Computed values

When C1 Pb2 Sn1 (Pmn21, #31) is calculated with OFR2 (remark: doubtful: it includes the strain energy of another functional's geometry), the ΔE_mix vs. Pmmn CPb3 and Pmmn CSn3 is 35.71 meV per atom.